Calculated properties

r2SCAN with spin–orbit coupling run on PdSb2S4 in No. 14 (remark: The undoped crystal's own electrons and holes change the coefficient by 10 μV/K or more up to 10¹⁹ per cm³ at 900 K, and the second set's often at heavier doping and lower temperature too. Those values hang on the gap, and on giving electrons and holes the same relaxation time. r2SCAN usually makes a gap too narrow. HSE06 gives these bands a gap of 1.40 eV) finished: intrinsic thermopower at 600 K with a scattering rate proportional to the density of states = 610 μV K⁻¹, intrinsic thermopower at 900 K with a scattering rate proportional to the density of states = 417 μV K⁻¹
r2SCAN+rVV10 run on Ga3AsTe2Se in No. 8 (remark: without LO-TO splitting) finished: ω_max(Γ) = 281 cm^-1